Simulation summary

- BaSnO2S [P4/mmm]: DFT (PBE) (remark: doubtful) D(E) averaged from about 0.2 eV below to about 0.2 eV above E<sub>F</sub> 0.095 states/eV per atom
- ZnSnS2 [Pmm2]: LAK D(E) averaged from about 0.2 eV below to about 0.2 eV above E<sub>F</sub> 0.173 states/eV per atom, avg. Fermi velocity v<sub>F</sub> 7.447 10⁵ m/s
- MoLaGe<sub>3</sub> [P6<sub>3</sub>/mmc, #194]: DFT (PBE) D(E) averaged from about 0.2 eV below to about 0.2 eV above E<sub>F</sub> 0.379 states/eV per atom, G<sub>Hill</sub> 64.61 GPa, E<sub>VRH</sub> 160.5 GPa, stiffness matrix element C11 192.7 GPa, stiffness matrix element C12 65.82 GPa, stiffness matrix element C13 58.36 GPa
- In<sub>2</sub>LuGe [P4/mmm, #123]: DFT (PBEsol) D(E) averaged from about 0.2 eV below to about 0.2 eV above E<sub>F</sub> 0.378 states/eV per atom, avg. Fermi velocity v<sub>F</sub> 7.586 10⁵ m/s, G<sub>Hill</sub> 30.39 GPa, E<sub>VRH</sub> 79.99 GPa, stiffness matrix element C11 110.3 GPa, stiffness matrix element C12 54.80 GPa
- Ag<sub>3</sub>Sb [Pmmn, #59], +3% biaxial strain parallel to (010): DFT (r2SCAN) D(E) averaged from about 0.2 eV below to about 0.2 eV above E<sub>F</sub> 0.193 states/eV per atom
- CuAg<sub>2</sub>Co [P-6m2, #187], -0.5% biaxial strain parallel to (0001): DFT (r2SCAN) D(E) averaged from about 0.2 eV below to about 0.2 eV above E<sub>F</sub> 0.430 states/eV per atom, avg. Fermi velocity v<sub>F</sub> 6.534 10⁵ m/s, DOS spin polarization near E<sub>F</sub> -37.50 %, largest atomic spin magnetic moment 2.095 μB
- AuIn2 [Fm-3m]: DFT (r2SCAN) D(E) averaged from about 0.2 eV below to about 0.2 eV above E<sub>F</sub> 0.335 states/eV per atom, avg. Fermi velocity v<sub>F</sub> 11.89 10⁵ m/s, G<sub>Hill</sub> 22.45 GPa, E<sub>VRH</sub> 60.80 GPa, stiffness matrix element C11 93.82 GPa, stiffness matrix element C12 57.14 GPa
- Hf2Mo2CN [Cmmm], +3% biaxial strain in the (010) plane: DFT (PBE) D(E) averaged from about 0.2 eV below to about 0.2 eV above E<sub>F</sub> 0.658 states/eV per atom